{"compound": "a-Ga-Zn-O (Ga:Zn = 1:1) containing an H_i defect", "system": "mean across sites", "method": "HSE06 (relaxed in HSE06)", "remark": "a learned potential made the glass; not checked against measurements; the RPA puts such levels lower in energy; some of its traps are shallow in r2SCAN, and may ionise in a larger cell", "(+1/-1) CTL below the CBM [eV]": -0.20, "position of the +1/-1 charge-state transition below the conduction band bottom, once each charge state has taken any downhill hop [eV]": -0.20}
{"compound": "interstitial O in amorphous Ga-Zn oxide (Ga:Zn = 2:1)", "system": "at a site where it rests at charge 0 as a peroxide ion, with O bonded to Ga at 1.85 Å, Ga at 1.97 Å, and O bonded to Zn at 2.03 Å, Ga at 2.13 Å", "method": "HISS", "remark": "a learned potential made the glass; not checked against measurements, and a related check on crystals missed; a single hole may be bound too weakly; one site in one model", "(0/-1) CTL below the CBM [eV]": 0.76, "(-1/-2) CTL below the CBM [eV]": 2.92, "acceptor ionization energy (0/-1) [eV]": 3.04, "(-1/-2) CTL above the VBM [eV]": 0.88}
{"compound": "nitrogen incorporated in place of oxygen in an amorphous oxide of In, Ga and Zn in the atomic ratio 1:1:4", "system": "O site originally coordinated by two Zn at 1.97 and 1.97 Å and two In at 2.08 and 2.48 Å", "method": "HSE06 (relaxed in HSE06)", "remark": "a learned potential made the glass; not checked against measurements, and a related check on crystals missed; the RPA puts such levels lower in energy; one site in one model", "(+1/-1) CTL below the CBM [eV]": 0.71}
{"compound": "F occupying the oxygen site in underdense a-InGaZnO4 (ρ = 5.53 g cm⁻³)", "system": "O site originally coordinated by Ga (1.81 Å), Zn (1.92 Å) and In (2.13 Å)", "method": "DFT-HSE06", "remark": "a learned potential made the glass; not checked against measurements; one site in one model", "(+1/-1) CTL below the CBM [eV]": -0.30}
{"compound": "interstitial O in amorphous In-Zn oxide (In:Zn = 5:1)", "system": "at a site where it rests at charge 0 as a peroxide ion, with O bonded to Zn at 1.98 Å, Zn at 2.05 Å, In at 2.22 Å, and O bonded to Zn at 2.01 Å, In at 2.42 Å, In at 2.44 Å", "method": "HSE06 (relaxed in HSE06)", "remark": "a learned potential made the glass; not checked against measurements, and a related check on crystals missed; one site in one model; includes a lasting rearrangement of the glass", "(-1/-2) CTL below the CBM [eV]": 0.96, "(0/-2) CTL above the VBM [eV]": 1.53, "(-1/-2) CTL above the VBM [eV]": 1.01}
{"compound": "(O2)_i in amorphous In–Ga–Zn–O (In:Ga:Zn = 10:1:1)", "system": "site by a void, relaxed structure for q = 0: triplet O2, r(O–In) = 2.43 Å at one end, no O–metal bond at the other", "method": "HISS", "remark": "a learned potential made the glass; not checked against measurements, and a related check on crystals missed; one site in one model", "(0/-2) CTL below the CBM [eV]": 0.96, "(0/-1) CTL below the CBM [eV]": 1.14, "(-1/-2) CTL below the CBM [eV]": 0.78}
{"compound": "O-vacancy defect in a-In-Ga-Zn-O of metal composition In:Ga:Zn = 2:3:1 (atomic)", "system": "sample #2, 174 atoms", "method": "HSE06 (relaxed in HSE06)", "remark": "a learned potential made the glass; not checked against measurements; the RPA puts such levels lower in energy", "thermodynamic (+2/0) level measured downwards from the conduction band minimum, with the site optimized separately for each charge state [eV]": -0.21}
{"compound": "(O2)_i in amorphous In–Ga–Zn–O (In:Ga:Zn = 2:1:3)", "system": "at a void-edge site hosting molecular O2 (S = 1) at q = 0, neither O coordinated to a metal", "method": "HSE06 (relaxed in HSE06)", "remark": "a learned potential made the glass; not checked against measurements, and a related check on crystals missed; one site in one model", "(0/-2) CTL below the CBM [eV]": 0.41, "(0/-1) CTL below the CBM [eV]": 0.20, "(-1/-2) CTL below the CBM [eV]": 0.62}
{"compound": "one N atom replacing one O atom in a-Ga2O3", "system": "O site originally coordinated by three Ga atoms at 1.82, 1.87 and 2.16 Å", "method": "DFT-r2SCAN", "remark": "a learned potential made the glass; not checked against measurements, and a related check on crystals missed; a single hole may be bound too weakly; one site in one model", "donor ionization energy (+1/0) [eV]": 1.47, "(0/-1) CTL below the CBM [eV]": 1.46, "(+1/0) CTL above the VBM [eV]": 0.81, "acceptor ionization energy (0/-1) [eV]": 0.82}
{"compound": "nitrogen incorporated in place of oxygen in an amorphous oxide of In, Ga and Zn in the atomic ratio 1:3:2", "system": "on a fourfold-coordinated O site with Ga (1.86, 1.87, 2.19 Å) and In (2.30 Å) neighbors in the pristine host", "method": "HISS", "remark": "a learned potential made the glass; not checked against measurements, and a related check on crystals missed; a single hole may be bound too weakly; one site in one model", "(0/-1) CTL below the CBM [eV]": 1.77, "acceptor ionization energy (0/-1) [eV]": 1.91}
{"compound": "self-trapped holes (a peroxide at charge +2) in amorphous In-Ga-Zn oxide (In:Ga:Zn = 1:1:2)", "system": "on atoms within a few Å of an O site at the top of the valence band, originally bonded to Ga at 1.82 Å, Zn at 1.90 Å, Zn at 2.03 Å, Zn at 2.22 Å", "method": "HISS", "remark": "a learned potential made the glass; not checked against measurements, and a related check on crystals missed; a single hole may be bound too weakly; one site in one model; includes a lasting rearrangement of the glass", "(+2/+1) CTL below the CBM [eV]": 2.28, "donor ionization energy (+1/0) [eV]": 2.30, "(+2/+1) CTL above the VBM [eV]": 1.09, "(+1/0) CTL above the VBM [eV]": 1.07}
{"compound": "fluorine incorporated in place of oxygen in an amorphous oxide of In, Ga and Zn in the atomic ratio 5:1:6", "system": "O site originally coordinated by three In atoms at 2.14, 2.20 and 2.21 Å", "method": "HISS", "remark": "a learned potential made the glass; not checked against measurements; one site in one model; includes a lasting rearrangement of the glass", "(+1/-1) CTL below the CBM [eV]": -0.56}
{"compound": "interstitial O in amorphous In-Ga-Zn oxide (In:Ga:Zn = 3:2:1)", "system": "at a site where it rests at charge 0 as a peroxide ion, with O bonded to Ga at 1.91 Å, In at 2.16 Å, and O bonded to Zn at 1.98 Å, Ga at 2.01 Å", "method": "HSE06 (relaxed in HSE06)", "remark": "a learned potential made the glass; not checked against measurements, and a related check on crystals missed; one site in one model", "(0/-1) CTL below the CBM [eV]": 0.40, "(-1/-2) CTL below the CBM [eV]": 1.42, "(0/-2) CTL above the VBM [eV]": 1.61, "acceptor ionization energy (0/-1) [eV]": 2.13, "(-1/-2) CTL above the VBM [eV]": 1.10}
{"compound": "interstitial H in amorphous In-Ga-Zn oxide (In:Ga:Zn = 4:2:3)", "system": "mean over samples", "method": "DFT-HSE06", "remark": "a learned potential made the glass; not checked against measurements; the RPA puts such levels lower in energy", "(+1/-1) transition level below the conduction band minimum (most stable site for each charge state, hydride only for charge -1) [eV]": -0.96}
{"compound": "interstitial O in amorphous In-Zn oxide (In:Zn = 1:3)", "system": "at a site where it rests at charge 0 as a peroxide ion, with O bonded to Zn at 2.08 Å, In at 2.27 Å, and O bonded to Zn at 2.02 Å, Zn at 2.02 Å, Zn at 2.05 Å", "method": "DFT-HSE06", "remark": "a learned potential made the glass; not checked against measurements, and a related check on crystals missed; a single hole may be bound too weakly; one site in one model; includes a lasting rearrangement of the glass", "(0/-1) CTL below the CBM [eV]": 0.08, "(-1/-2) CTL below the CBM [eV]": 1.15, "acceptor ionization energy (0/-1) [eV]": 1.85, "(-1/-2) CTL above the VBM [eV]": 0.79}
{"compound": "interstitial O in amorphous In-Zn oxide (In:Zn = 2:1)", "system": "at a site where it rests at charge 0 as a peroxide ion, with O bonded to Zn at 2.02 Å, In at 2.31 Å, and O bonded to In at 2.12 Å, Zn at 2.15 Å, Zn at 2.16 Å", "method": "DFT-HSE06", "remark": "a learned potential made the glass; not checked against measurements, and a related check on crystals missed; the RPA puts such levels lower in energy; one site in one model", "(0/-2) CTL below the CBM [eV]": 0.49}